First-principles data

Nd4MnOSe6 (P63mc) by r2SCAN -> T_MF (4f moments excluded) 111 K, θ_CW without 4f moments -124 K, magnon bandwidth W 11 meV, spin-wave velocity v_sw (maximum) 5.7 km s⁻¹
ErMn4Al8 (I4/mmm) by r2SCAN (remark: With all its spins parallel, the crystal lies 26 meV per spin above this order in r2SCAN, which is far less than in the model. So its spins don't follow the model, and none of these values can be relied on) -> T_MF (4f moments excluded) 1060 K, θ_CW without 4f moments -873 K, magnon bandwidth W 338 meV, spin-wave velocity v_sw (maximum) 110 km s⁻¹